Simulation summary

compound & space group & system & theory & remark & result \\
\hline
amorphous InGaZnO4 of low density (5.53 g/cm³) & - & Zn atom (bonded to 4 O at 1.90 to 2.16 Å), defect-free, quenched sample 7 & DFT (r2SCAN) & such values missed their lab check; a learned potential made the glass & ⁶⁷Zn quadrupole coupling C_Q (eQV_zz/h) 31.7 MHz; electric field gradient asymmetry parameter 0.50 \\
alpha-quartz SiO2 & P3_221, trigonal & complex formed by a germanium substitutional on silicon and a tin substitutional on silicon, charge 0, atom: O with 1 Ge at 1.74 Å and 1 Sn at 1.92 Å, 1.7 Å from the defect & HSE06 ΔSCF on r²SCAN geometries & such values missed their lab check & O 1s binding energy shift with respect to the pristine bulk -0.59 eV \\
reaction Ru(PF3)5(g) + 15/2 CH3OH(g) → Ru(s) + 15/2 CO(g) + 5 PH3(g) + 15 HF(g) & - & - & optB88-vdW//rev-vdW-DF2 & this method missed its lab check, putting depositions too far uphill & reaction energy from total electronic energies 21.13 eV; thermodynamic driving force as ΔG of reaction at 200 °C, each gas at 1 bar 5.50 eV; thermodynamic driving force as ΔG of reaction at 300 °C, each gas at 1 bar 2.75 eV; thermodynamic driving force as ΔG of reaction at 400 °C, each gas at 1 bar -0.02 eV \\
one Li adatom on free-standing monolayer 1H-MoS2 with a pore made by emptying the three S columns around one ring & - & adatom at its binding site & r²SCAN+rVV10 & this method missed its lab check & magnitude of z relative to the sheet midplane 2.50 Å \\